Compound  Space group  System  measured  Functional  Remark  Surface energy [J/m²]
BiSb  P2/c  (001) surface, 9.6 Å film  -  GGA-PBEsol  -  0.33
CoNiGeSi  Pmm2  (110) surface, 4.5 Å film  -  GGA-PBE  -  1.04
příbramite (CuSbSe$_2$)  No. 62  (010) slab, 10.1 Å film  -  r²SCAN  doubtful: it includes the strain energy of another functional's geometry  0.27
LuAuSn  F-43m  (110) surface, 11.6 Å film  -  GGA-PBEsol  -  1.42
Pd(111) slab  -  4.5 Å film  Pd (fcc, Fm-3m): mean surface energy 2.1 J/m²  r²SCAN  doubtful: it includes the strain energy of another functional's geometry  1.52
PtSn4  Ccce  (001) surface, 9.6 Å film  -  PET-MAD-S 1.6 (machine-learned potential)  -  0.60
NiCuSb$_2$(11$\bar{2}$0) slab  No. 164  4.0 Å film  -  LDA  doubtful: it includes the strain energy of another functional's geometry  0.92
TaNbC2  P-6m2  (11-20) surface, 6.0 Å film  -  GGA-PBE  doubtful: it includes the strain energy of another functional's geometry  2.59
Ta$_3$Mo$_3$N$_4$(110) slab  No. 99  8.6 Å film  -  GGA-PBE  -  2.02
CoCu(100) slab  No. 12  8.1 Å film  -  r²SCAN  doubtful: it includes the strain energy of another functional's geometry  1.83
CaN$_2$(100) slab  No. 139  8.9 Å film  -  r²SCAN  -  0.74
ordered Ge$_{2.5}$Si$_{1.5}$C(010) slab  No. 8  7.3 Å film  -  GGA-PBE  -  0.83
Ru$_2$GaP(100) slab  No. 4  9.5 Å film  -  GGA-PBEsol  doubtful: it includes the strain energy of another functional's geometry  2.23
Au$_2$O$_3$(010) slab  No. 43  6.4 Å film  -  GGA-PBEsol  -  1.30
MnCo(11$\bar{2}$0) slab  No. 187  3.7 Å film  -  SevenNet-0 (machine-learned potential)  -  2.27
VPtNi(010) slab  No. 44  9.1 Å film  -  GGA-PBE  -  2.75